{"compound": "P63mc ZnO(10-10) on R-3c Al2O3(01-12)", "method": "r²SCAN+rVV10", "interface separation energy [J m-2]": 1.39, "minimum interfacial distance [Å]": 1.86, "interface dipole [eV]": 0.360}
{"compound": "Pm-3m AuZn(111) on I4/mmm WSi2(110)", "method": "r²SCAN+rVV10", "interface separation energy [J m-2]": 2.76, "minimum interfacial distance [Å]": 2.45, "contact potential V_c [eV]": 0.318}
{"compound": "TaNi3 (100)/germanium selenide (100) interface", "method": "r²SCAN+rVV10", "remark": "this method failed a lab check: work of separation", "interface separation energy [J m-2]": 1.95}
{"compound": "P42/mnm CrO2(101) on Fm-3m Cu(111)", "method": "r²SCAN+rVV10", "interface separation energy [J m-2]": 1.94, "minimum interfacial distance [Å]": 1.95, "contact potential V_c [eV]": 0.971}
{"compound": "LiPb (11-20)/hexagonal boron nitride (0001) interface", "method": "r²SCAN+rVV10", "remark": "this method failed a lab check: work of separation", "interface separation energy [J m-2]": 0.295}
{"compound": "sodium iodide (100)/MgSe2 (100) interface", "method": "r²SCAN+rVV10", "interface separation energy [J m-2]": 0.483, "minimum interfacial distance [Å]": 2.84, "interface dipole [eV]": -0.794}
{"compound": "barium fluoride (110)/copper tantalum sulfide (110) interface", "method": "r²SCAN+rVV10", "interface separation energy [J m-2]": 0.605, "minimum interfacial distance [Å]": 1.88, "interface dipole [eV]": -1.20}
{"compound": "Fm-3m BaO(100) on R-3m KHoS2(10-14), fit 2", "method": "r²SCAN+rVV10", "interface separation energy [J m-2]": 0.568, "minimum interfacial distance [Å]": 2.11, "interface dipole [eV]": -1.44}